DFT results

ClCsI4K4 in Immm was studied in SCAN+rVV10 (remark: doubtful: it includes the strain energy of another functional's geometry), where its formation energy equals -1.92 eV/atom.
Within PBEsol, Au3In in Pmm2 is found to have a formation energy of -0.11 eV/atom.
GaMgNiRu in Pmmm was studied in r²SCAN, where its formation energy equals -0.27 eV/atom.
Within r²SCAN, CGaTa3 in Cmcm is found to have a formation energy of -0.58 eV/atom.
Within SG4, Cs2GaI5K2 in C2 (remark: doubtful: it includes the strain energy of another functional's geometry) is found to have a formation energy of -1.29 eV/atom.
Within r2SCAN+D3(BJ)-ATM, ordered Sn0.5Ge2.5N4 in Pm (remark: doubtful: it includes the strain energy of another functional's geometry) is found to have a formation energy of -0.10 eV/atom.
Within LDA, RbInSe in Cmcm (remark: doubtful: it includes the strain energy of another functional's geometry) is found to have a formation energy of -0.80 eV/atom.
Within OFR2, Cu2GeTi in P4/mmm is found to have a formation energy of -0.24 eV/atom.
TaNiCo4 in F-43m was studied in TM, where its formation energy equals -0.07 eV/atom.
Lu3MgO in Pm-3m was studied in PBEsol, where its formation energy equals -1.18 eV/atom.
KSnGaF6 in P312 was studied in LAK (remark: doubtful: it includes the strain energy of another functional's geometry), where its formation energy equals -2.85 eV/atom.
Within PET-OMAD-S (machine-learned potential), Ge3PbSc4 in Cm is found to have a formation energy of -0.72 eV/atom.
Ba2Mg2O2SeTe in P3m1 was studied in optB88-vdW (remark: doubtful: it includes the strain energy of another functional's geometry), where its formation energy equals -2.24 eV/atom.
Y3CuIn2Al3 in P-62m was studied in HSE06, where its formation energy equals -0.55 eV/atom.
Within PBEsol, AuNaS2 in Pmmm is found to have a formation energy of -0.44 eV/atom.
BaMgRb2Sb2 in P-4m2 was studied in PBEsol, where its formation energy equals -0.59 eV/atom.